First-principles data

Formula  Symmetry  Theory  Result  observed
filled skutterudite UPt4Ge12  -  r²SCAN  mass per unit volume 9.78 g/cc; decomposition energy ΔE_d (compound minus competing phases) 20 meV atom⁻¹; cohesive energy 4.72 eV atom⁻¹; electronic DOS g(E_F) 0.51 per eV per atom  -
trigonal Al9BAsN9  P3m1, trigonal  r2SCAN+rVV10  mass per unit volume 3.52 g/cc; cohesive energy 5.78 eV atom⁻¹  -
trigonal CuCl  P-3m1, trigonal  r²SCAN  mass per unit volume 4.16 g/cc; decomposition energy ΔE_d (compound minus competing phases) 87 meV atom⁻¹; cohesive energy 3.12 eV atom⁻¹  CuCl (F-43m): cohesive energy = 143 kcal/mol (four-coordinate structure); CuCl (phase not stated): density = 4.14 g/cm³ (cubic crystals)
cubic ScMgIr2  Fm-3m, cubic  r²SCAN  mass per unit volume 12.03 g/cc; decomposition energy ΔE_d (compound minus competing phases) 2 meV atom⁻¹; cohesive energy 5.76 eV atom⁻¹; electronic DOS g(E_F) 0.40 per eV per atom  -